Computed values

Q: What does r2SCAN give for Ag1 Ca1 Sb1 (Pnma)?
A: The formation energy per atom is -0.80 eV atom⁻¹.

Task: estimate the GW (G0W0 from r2SCAN) result for Mg3[BPO4(OH)3]2·6H2O (P-1).
Answer: calculated energy gap 9.06 eV

Task: estimate the r2SCAN result for Cu5 Sc1 (P6/mmm).
Answer: Sc 3d partial density of states at the Fermi level per eV per Sc atom 0.94 and Cu 3d partial density of states at the Fermi level per eV per Cu atom 0.14

Q: What does r2SCAN give for PdSnSe (P213)?
A: The per-atom electron population of the occupied Pd(4d) states is 9.1, the normalized first moment of the occupied Pd 4d projected density of states about E_F is -3.34 eV, the per-atom electron population of the occupied Sn(5s) states is 1.5, the normalized first moment of the occupied Sn 5s projected density of states about E_F is -6.94 eV, the per-atom electron population of the occupied Sn(5p) states is 2.2 and the normalized first moment of the occupied Sn 5p projected density of states about E_F is -3.01 eV.

Task: estimate the r2SCAN result for Fe5 Ga7 La1 (Imm2).
Answer: lanthanum electric field gradient (V_zz) 8.82 ×10²¹ V/m², EFG asymmetry parameter η at the La site 0.39, magnitude of the La quadrupole coupling constant 44.0 MHz and highest La NQR frequency 9.27 MHz

Q: What does r2SCAN+rVV10 give for Au2 Cu1 K1 S2 (C2/m)?
A: The E(VB) − E(VB−1) is 0.32 eV.

Q: What does r2SCAN give for Ca2 Ir2 Sn1 (Immm)?
A: The per-atom electron population of the occupied Ir(5d) states is 8.4, the normalized first moment of the occupied Ir 5d projected density of states about E_F is -2.55 eV, the per-atom electron population of the occupied Sn(5s) states is 1.5, the normalized first moment of the occupied Sn 5s projected density of states about E_F is -8.13 eV, the per-atom electron population of the occupied Sn(5p) states is 3.1 and the normalized first moment of the occupied Sn 5p projected density of states about E_F is -3.37 eV.

Task: estimate the r2SCAN result for Pt6 Rh1 Ru2 (C2/m).
Answer: reflectance (λ = 450 nm) 74 %, reflectance (λ = 550 nm) 77 %, reflectance (λ = 633 nm) 80 % and reflectance (λ = 650 nm) 80 %

Task: estimate the r2SCAN result for Ga2 Mg1 S4 (P-42m).
Answer: CBM effective mass 0.26 m0

Q: What does r2SCAN give for B7 Fe1 Ho3 (Cmcm)?
A: The average QTAIM atomic volume of Ho is 14.2 Å3, the average QTAIM atomic volume of Fe is 10.1 Å3 and the average QTAIM atomic volume of B is 10.0 Å3.

Q: What does r2SCAN shifted to the HSE06 gap give for Cs1 K2 O4 Os1 (I-4m2)?
A: The calculated onset energy in excess of the band gap E_g is 0.94 eV, the lowest photon energy with direct absorption coefficient α_dir ≥ 10 μm⁻¹ is 4.51 eV, the α at 589 nm (direct transitions only) is 0.21 per μm and the ideal PCE at 0.5 μm absorber thickness (direct transitions only) is 4.4 %.

Q: What does r2SCAN+U+rVV10 shifted to the HSE06 gap give for Cl9 Cs3 Hg2 Mn1 (R-3m)?
A: The calculated onset energy in excess of the band gap E_g is 0.38 eV, the lowest photon energy with direct absorption coefficient α_dir ≥ 10 μm⁻¹ is 3.96 eV, the α at 589 nm (direct transitions only) is 0.00 per μm and the ideal PCE at 0.5 μm absorber thickness (direct transitions only) is 8.9 %.

Task: estimate the r2SCAN result for B1 Zr2 (R3m).
Answer: shear modulus 58.8 GPa, modulus of elasticity in tension 152 GPa, Poisson's ratio 0.29, ρ 6.26 g/cm³, incompressibility K 122 GPa and universal anisotropic index 1.8

Q: What does r2SCAN give for Mg2ZnGa3 (Cm)?
A: The average volume per atom is 18.2 Å³ per atom.

Q: What does r2SCAN+rVV10 give for K2PbBi2 (C2/m)?
A: The per-atom electron population of the occupied Bi(6s) states is 1.8, the occupied Bi 6s band center relative to the valence band maximum is -10.51 eV, the per-atom electron population of the occupied Bi(6p) states is 3.7 and the occupied Bi 6p band center relative to the valence band maximum is -1.87 eV.

Q: What does r2SCAN give for Bi2 Mn1 Ti6 (P-62m) (remark: metallic, and in good metals electrons carry most of the heat)?
A: The ratio of bulk to shear moduli (K/G) is 1.92, the longitudinal sound velocity is 4.69 km/s, the shear sound velocity is 2.60 km/s, the Debye-averaged speed of sound is 2.90 km/s, the Debye temperature is 325 K and the minimal lattice thermal conductivity (k_min) is 0.78 W m-1 K-1.

Q: What does r2SCAN shifted to the HSE06 gap give for H1 In1 S2 (Pmn21)?
A: The refractive index in the long-wavelength limit is 2.54, the high-frequency relative permittivity is 6.43, the n(589 nm) is 2.80, the long-wavelength Δn is 0.096, the birefringence (λ = 589 nm) is 0.157 and the lowest photon energy with direct absorption coefficient α_dir ≥ 1 μm⁻¹ is 2.13 eV.

Q: What does r2SCAN give for Ag1 Cu1 Y1 (P21/c)?
A: The average QTAIM atomic volume of Y is 16.4 Å3, the average QTAIM atomic volume of Cu is 18.8 Å3 and the average QTAIM atomic volume of Ag is 23.7 Å3.

Q: What does r2SCAN give for Sc2InSi (P21/m)?
A: The shear modulus is 47.4 GPa, the modulus of elasticity in tension is 119 GPa, the Poisson's ratio is 0.26, the ρ is 4.56 g/cm³, the incompressibility K is 82.1 GPa and the universal anisotropic index is 0.98.

Q: What does r2SCAN give for raspite (PbWO4)?
A: The CBM effective mass is 3.50 m0.

Task: estimate the r2SCAN result for Al1 Fe1 Mn2 (P4mm).
Answer: average QTAIM atomic volume of Mn 13.9 Å3, average QTAIM atomic volume of Fe 15.2 Å3 and average QTAIM atomic volume of Al 10.8 Å3

Task: estimate the r2SCAN result for As2 Hf1 O7 (P21/c).
Answer: E(VB) − E(VB−1) 0.00 eV

Task: estimate the r2SCAN result for Co3 Ru1 Sc2 (P63/mmc).
Answer: magnetic moment per atom 0.70 μB/atom

Task: estimate the r2SCAN result for Ge2 Pt7 Zr1 (I4/mmm).
Answer: per-atom electron population of the occupied Zr(4d) states 2.9, normalized first moment of the occupied Zr 4d projected density of states about E_F -3.93 eV, per-atom electron population of the occupied Pt(5d) states 9.0, normalized first moment of the occupied Pt 5d projected density of states about E_F -3.78 eV, per-atom electron population of the occupied Ge(4s) states 1.4 and normalized first moment of the occupied Ge 4s projected density of states about E_F -10.19 eV